First-principles data

crystal & symmetry & case & theory & result \\
\hline
NaAs3 & R-3m & - & DFT-PBEsol & density 3.112 g/cm³; mean distance to the nearest neighbour 2.447 Å; lattice constant a 5.147 Å; lattice constant c 17.29 Å; mean distance from the As site to its first shell of neighbours 2.249 Å \\
AlPt$_2$Ti & P4mm & - & WC & density of states within about 0.2 eV of the Fermi level 0.527 states/eV per atom; mean Fermi velocity 3.051 10⁵ m/s \\
NiTaSi & F$\bar{4}$3m & with the lattice vectors of HfNiSi & DFT-PBEsol & net moment 0.00 μB per atom \\
SnSiO$_3$ & R$\bar{3}$ & - & DFT-PBEsol & mean electron mass 0.85 electron masses \\
Ta$_2$Si & I4/mcm & (110) plane strained biaxially by +3%, remaining dimensions unchanged & DFT-PBEsol & electron-phonon coupling constant λ 0.437; electrons' mean free path at 300 K 4.091 nm \\
ordered Sc$_{0.5}$In$_{0.5}$N & P3m1 & - & DFT-PBE & lowest optical phonon at the zone centre (negative if imaginary) 120.5 cm⁻¹; mean electronic relative permittivity 6.950; long-wavelength refractive index (mean over directions) 2.636 \\
α-Ta$_2$C & - & - & PET-OMAD-S (machine-learned potential) & elastic constant C44 91.03 GPa; Poisson's ratio (Hill average) 0.296; longitudinal speed of sound in a polycrystal 4.987 km/s; transverse speed of sound in a polycrystal 2.687 km/s; elastic Debye temperature 374.2 K \\
antifluorite K$_2$S & - & - & HSE06@PBE & calculated band gap 3.39 eV \\